Calculated properties

HSE06 (relaxed in HSE06) run on substitutional nitrogen impurity (N_O) in an amorphous oxide of In and Zn in the atomic ratio 1:5, O site originally coordinated by four Zn atoms at 1.95, 1.96, 1.96 and 2.01 Å (remark: a learned potential made the glass; not checked against measurements, and a related check on crystals missed; one site in one model) finished: effective correlation energy U = -0.39 eV
DFT (PBEsol) run on Au in Fm-3m, Ru on Au's site (remark: this method missed its lab check) finished: isotropic principal value of the elastic dipole (positive if it expands the crystal) = -3.8 eV
PBEsol ΔSCF on r2SCAN+rVV10 geometries run on pristine molybdenum (110) substrate, O atom (bonded to C, and to 2 Mo of the surface; one of 2 alike) of intact adsorbed tricarbonyl(2,3-dimethylbutadiene)ruthenium, 0.89 nm⁻² coverage (remark: not checked against measurements; at best metastable, as a reacted form is lower) finished: core-level O 1s binding-energy shift (relative to O bonded to C in gaseous Ru(dmbd)(CO)3, after adding the adsorbate-free surface's work function) = -2.88 eV
PBEsol on r2SCAN+rVV10 geometries run on proton bound to O at the head-to-tail 90° domain wall on (011) in polar orthorhombic (Pca21) HfO2, a twin that exchanges b and c, by the operation (a,c,b), charge +1, defect at (0.25, 0.75, 0.75) of the non-polar parent's cell, 3-fold O site, one defect per 74 Å² of wall (remark: not checked against measurements; the periodic cell distorts the wall's potential step; uncorrected for its images' field, which can attract the wall) finished: size of its energy difference between the two domains = 0.002 eV
optB88-vdW//r2SCAN+rVV10 run on Si(110), with one H on each top Si atom, BCl3 adsorbed, 1.25 nm² cell (remark: not checked against measurements) finished: molecular adsorption energy (negative if bound) = -0.39 eV
r2SCAN-D4/SMD//B3LYP-D4 with no outer waters and a literature proton hydration energy run on reaction [Ni(NH2OH)(H2O)5]²⁺ ⇌ [Ni(NH2O)(H2O)5]⁺ + H⁺ in aqueous solution, ligand, in any protonation state: hydroxylamine (remark: the same calculation in ωB97M-V/SMD missed its lab check; the method's mean absolute error on like measurements is 4.0 log units) finished: pKa at 25 °C = 9.2
PBEsol ΔSCF on r2SCAN+rVV10 geometries run on hydroxyl-covered (0001) face of alpha-Al2O3 bearing 15.3 bridged OH groups per square nanometre, C atom (in a molecule with no bond to the surface; bonded to 3 H and C) of intact adsorbed acetic acid, 0.73 nm⁻² coverage (remark: not checked against measurements) finished: core-level C 1s binding-energy shift (relative to C bonded to 3 H and C in gaseous AcOH) = -1.20 eV
r2SCAN-D4/SMD//B3LYP-D4 run on Mo–O bond cleavage in MoO2(OH)-OMoO2OH (a cluster model of MoO3) by H2SO4 in aqueous solution, with 3 extra waters treated explicitly, 1 mol L⁻¹ preassembled etchant, metal first coordinates the incoming group (remark: this method missed its lab check; rough, as its top isn't a saddle; the metal has fewer neighbors than in many solids, so may react far more easily than its film; the metal may hold too few waters; ωB97M-V's barriers on metals are below measured ones; forms with a further bridge, which can be much lower, were left out) finished: Gibbs energy barrier at 25 °C (largest rise from the reactants or any minimum reached first) = 41.9 kJ/mol, log10 of the Eyring rate per bond in s⁻¹ (25 °C, 1 mol/L of preassociated etchant) = 5.5